First-principles data

α-Al2O3, C at an interstitial site, charge +1, spin 1/2, about C1 symmetry, nucleus: Al with 6 O at 1.84 to 2.03 Å, 2.5 Å from the atom with the most spin by PBEsol on HSE06 geometries (remark: this charge is never the stable one) → quadrupole coupling eQVzz/h of ²⁷Al 3.24 MHz, net spin on the atom (in its Voronoi cell) 0.008 electrons